DFT results

formula  space group  method  result  lab value
ZrSiO4  I41/amd  Boltzmann equation in r2SCAN  relative coherence contribution to the lattice thermal conductivity at room temperature (BTE, r2SCAN) 1.66 %; κL,max/κL,min at room temperature (r2SCAN, BTE) 1.20; minimum principal component of κph(300 K) from the BTE at the r²SCAN level 20.20 W/m-K; mean relative phonon linewidth at room temperature (r2SCAN) 0.9 %; avg. lattice thermal conductivity (LTC) at room temperature with the r2SCAN meta-GGA 21.52 W/m-K  thermal conductivity = 6.1 W/(m K) (zircon, ceramic)
LaMg11Rh  C2/m, #12  linear response in r2SCAN  λep (r2SCAN, with any SOC correction) 0.31  -
Ge2Hf  P6_222, #180  DFT (r2SCAN)  transport spin polarization (negative if minority spins dominate) 0.00 %; ωp,min over all directions 4.99 eV; maximum directional plasma frequency ωp,max 5.42 eV; electron mean free path–resistivity product λρ_0 13.7 10⁻¹⁶ Ω m²; (ρλ)_min (best transport axis) 12.8 10⁻¹⁶ Ω m²; ρ × λ (worst-case axis) 15.9 10⁻¹⁶ Ω m²  -
CNb2  P-3m1, #164  phonons alone in r2SCAN, at 300 K  conduction-electron mean free path at room temperature calculated with r2SCAN plus any correction for spin-orbit interaction 13.0 nm; phonon contribution to the electrical resistivity at room temperature at the r2SCAN level, with any spin-orbit coupling (SOC) correction included 23.26 μΩ·cm  -
O6SiSrTe  P312, #149  DFT (r2SCAN)  ΔHf -2.31 eV atom⁻¹  -
BaSi  Cmcm, #63  DFT (r2SCAN)  bulk modulus B0 35 GPa  -
Ag2MgSiTe4  I-4, #82  DFT (r2SCAN)  cell volume per atom 31.3 Å³/atom  -
Ti2Ga3Al  Cmmm  DFT (r2SCAN)  bulk modulus B0 117 GPa  -